{"formula": "rhombohedral SrCo(PO4)2", "sg": "R-3, No. 148", "xc": "DFT-HSE06", "theoretical band gap [eV]": 2.43}
{"formula": "monoclinic BiIn2AlSe6", "sg": "C2/c, No. 15", "xc": "DFT-HSE06", "theoretical band gap [eV]": 1.85}
{"formula": "tetragonal Y2Sc2Si2C", "sg": "I4/mmm, No. 139", "xc": "DFT-HSE06", "theoretical band gap [eV]": 0.00}
{"formula": "monoclinic niobium oxyphosphate (NbO(PO4))", "sg": "Cc, No. 9", "xc": "DFT-HSE06", "theoretical band gap [eV]": 4.82}
{"formula": "orthorhombic Cd2SnAs4", "sg": "Pnma, No. 62", "xc": "r²SCAN+rVV10", "theoretical band gap [eV]": 0.44}
{"formula": "triclinic CsAg2TcBr8", "sg": "P-1, No. 2", "xc": "r²SCAN+rVV10", "theoretical band gap [eV]": 0.00}
{"formula": "monoclinic La2FeGe2", "sg": "C2/m, No. 12", "xc": "DFT-r2SCAN", "theoretical band gap [eV]": 0.00}
{"formula": "Na2TiV2O6", "sg": "C2/m", "xc": "r²SCAN+U", "theoretical band gap [eV]": 1.07}